[harmonic transition-state theory on optB88-vdW//rev-vdW-DF2] dissociation of adsorbed HCOOH into adsorbed COOH and H on CO-precovered Ru(0001) (5.9 CO per nm²), periodic surface cell of 1.02 square nanometres (remark: the same calculation in rev-vdW-DF2 missed its lab check on clean surfaces' barriers; the barrier may be too high, as the path starts above the reactants' lowest state; any barrier to entering the layer is left out): log₁₀ of the reaction probability per gas-surface collision at 300 °C, without blocking by the layer = -0.4
[HSE06-D3(BJ)//r²SCAN+rVV10] Si0.5Ge0.5(100)-(2×1), with one H on each dimer atom, etch step (*Ge)(*GeH)(*Si)Si(OH) + H2O(g) + H2O(g) → (*Ge)(*Si)Si(OH)2 + *GeH2 + H2O(g) (H2O breaking the Si-Ge dimer bond, with a second H2O as the proton's relay), at the Si that starts bonded to O at 1.66, Si at 2.36, Ge at 2.40 and Ge at 2.46 Å, whose 2.46 Å bond breaks, 1.22 nm² cell (remark: its k-points omit Γ, so the gap may be too wide; one random arrangement of the alloy; the saddle may be that of another motion): computed Eg of the thin slab at the TS, surface states included = 2.03 eV
[r²SCAN+rVV10 on rev-vdW-DF2 geometries] adsorbate-free MgO(100), ordered monolayer of the carboxylic acid C13H26O2 (R-COOH → RCOO* + H*, R = dodecyl, H* on a surface anion), 2-molecule cell, 3.25 molecules/nm² (remark: this kind of calculation missed its lab check; such changes were mostly too negative): WF shift vs. uncoated substrate (flat-band vacuum-level step) = 0.85 eV
[DFT-HSE06] a Si dangling bond (backed by three O) with added O near the interface of SiO2 on Si0.75Ge0.25(110) strained to Si, 4.3 Å into the amorphous SiO2 from interface 2 (remark: one site in one model; the site was built around H, so may be tight; a lower structure may be missing; not checked against measurements): O binding energy at fixed charge state q = 0 (free-atom reference, positive = bound) = 4.97 eV, O binding energy at fixed charge state q = -1 (free-atom reference, positive = bound) = 6.97 eV, binding energy with respect to free atomic oxygen (positive if favorable) for a Fermi level at the Si0.75Ge0.25 valence band edge = 4.66 eV, binding energy with respect to free atomic oxygen for a mid-gap Fermi level in Si0.75Ge0.25 (positive means favourable) = 5.56 eV, energy cost of removing the bound O as a free atom with EF at the conduction band edge of Si0.75Ge0.25 = 6.13 eV